Simulation summary

Q: What does EAM (force field) give for orthorhombic Ni2CuAl3 (Cmmm, no. 65) (remark: without LO-TO splitting)?
A: The highest zone-center phonon frequency is 311 cm⁻¹.

Task: estimate the MACE-MPA-0 (machine-learned potential) result for orthorhombic Co4Pd (Immm, no. 71) (remark: without LO-TO splitting).
Answer: highest zone-center phonon frequency 229 cm⁻¹

Q: What does SevenNet-0 (machine-learned potential) give for orthorhombic TiVGe4 (F222, no. 22) (remark: without LO-TO splitting)?
A: The highest zone-center phonon frequency is 251 cm⁻¹.

Task: estimate the DFT-LDA result for orthorhombic TaV2W3 (Cmmm, no. 65) (remark: without LO-TO splitting).
Answer: highest zone-center phonon frequency 273 cm⁻¹

Q: What does PET-OMat-S (machine-learned potential) give for In2S2Se (C2) (remark: without LO-TO splitting)?
A: The highest zone-center phonon frequency is 300 cm⁻¹.

Task: estimate the r2SCAN meta-GGA result for rhombohedral In2CS (R3m, no. 160) (remark: without LO-TO splitting).
Answer: highest zone-center phonon frequency 539 cm⁻¹

Q: What does EAM (force field) give for tetragonal FeCo4 (I4/mmm, no. 139) (remark: without LO-TO splitting)?
A: The highest zone-center phonon frequency is 293 cm⁻¹.

Q: What does PET-OMat-S+D3(BJ) (machine-learned potential) give for MoSeTe (P63mc) (remark: without LO-TO splitting)?
A: The highest zone-center phonon frequency is 325 cm⁻¹.

Task: estimate the PET-OMAD-S (machine-learned potential) result for trigonal Ga3PAsSb (P3m1, no. 156) (remark: without LO-TO splitting).
Answer: highest zone-center phonon frequency 338 cm⁻¹

Task: estimate the PBEsol+D3 result for orthorhombic CaCdF4 (Pmmn, no. 59) (remark: without LO-TO splitting).
Answer: highest zone-center phonon frequency 393 cm⁻¹

Task: estimate the DFT-LDA result for tetragonal Hf4CN2 (I4/mmm, no. 139) (remark: without LO-TO splitting).
Answer: highest zone-center phonon frequency 666 cm⁻¹

Task: estimate the SevenNet-l3i5 (machine-learned potential) result for monoclinic Au3CuSn4 (C2/m, no. 12) (remark: without LO-TO splitting).
Answer: highest zone-center phonon frequency 154 cm⁻¹

Q: What does DFT (PBEsol) give for rhombohedral Cd4SSeTe2 (R3m, no. 160) (remark: without LO-TO splitting)?
A: The highest zone-center phonon frequency is 265 cm⁻¹.

Task: estimate the DFT (PBEsol) result for orthorhombic Ga2AlP2As (Imm2, no. 44) (remark: without LO-TO splitting).
Answer: highest zone-center phonon frequency 423 cm⁻¹

Q: What does SevenNet-l3i5 (machine-learned potential) give for tetragonal PtCdPb (P4/nmm, no. 129) (remark: without LO-TO splitting)?
A: The highest zone-center phonon frequency is 117 cm⁻¹.

Q: What does DFT (PBE) give for monoclinic Ge2SiC3 (Cm, no. 8) (remark: without LO-TO splitting)?
A: The highest zone-center phonon frequency is 917 cm⁻¹.

Q: What does Stillinger-Weber (force field) give for trigonal Cd2Hg2SeTe3 (P3m1, no. 156) (remark: without LO-TO splitting)?
A: The highest zone-center phonon frequency is 204 cm⁻¹.

Task: estimate the PET-OMat-S (machine-learned potential) result for orthorhombic WMoGe2Si2 (Amm2, no. 38) (remark: without LO-TO splitting).
Answer: highest zone-center phonon frequency 352 cm⁻¹

Task: estimate the DFT (PBE) result for rhombohedral Hg4ZnSe5 (R3m, no. 160) (remark: without LO-TO splitting).
Answer: highest zone-center phonon frequency 201 cm⁻¹

Task: estimate the DFT (PBEsol) result for hexagonal MoB2 (P63/mmc, no. 194) (remark: without LO-TO splitting).
Answer: highest zone-center phonon frequency 770 cm⁻¹

Task: estimate the PET-OMat-S (machine-learned potential) result for orthorhombic Pt2GeSi (Pmc21, no. 26) (remark: without LO-TO splitting).
Answer: highest zone-center phonon frequency 370 cm⁻¹

Task: estimate the SevenNet-l3i5 (machine-learned potential) result for tetragonal VTaC2 (P4/mmm, no. 123) (remark: without LO-TO splitting).
Answer: highest zone-center phonon frequency 674 cm⁻¹

Q: What does PBE+D3(BJ) give for trigonal Zn2PBr (P3m1, no. 156) (remark: without LO-TO splitting)?
A: The highest zone-center phonon frequency is 354 cm⁻¹.

Task: estimate the SevenNet-0 (machine-learned potential) result for CoCuGeSi (Pmn21) (remark: without LO-TO splitting).
Answer: highest zone-center phonon frequency 317 cm⁻¹